the ytterbium silicide Yb8Si11 (No. 44) was studied in DFT (r2SCAN), where its Yb 5d partial density of states at the Fermi level per eV per Yb atom equals 0.47, its Yb 4f partial density of states at the Fermi level per eV per Yb atom equals 1.02 and its Si 3p partial density of states at the Fermi level per eV per Si atom equals 0.20.

Within DFT (r2SCAN), CaGeSi (P2/m) is found to have a resistivity–mean free path product along the worst axis of 85.1 ×10⁻¹⁶ Ω m².

the yttrium iron fluoride YFeF6 (No. 225) was studied in r2SCAN+U, where its Vzz at the Y nucleus equals -0.008 ×10²¹ V/m², its Y-site field-gradient asymmetry parameter equals 0.00, its Vzz at the Fe nucleus equals 0.00 ×10²¹ V/m², its Vzz at the F nucleus equals 8.06 ×10²¹ V/m² and its F-site field-gradient asymmetry parameter equals 0.00.

Within r2SCAN shifted to the HSE06 gap, K3BrF6 (P21/c) is found to have a long-wavelength limit of the optical refractive index n∞ of 1.50, a clamped-ion dielectric permittivity ε(∞) of 2.25, a refractive index n (λ = 589 nm) of 1.52, a Δn (long-wavelength limit) of 0.197, a birefringence at 589 nm of 0.214 and a νd of 38.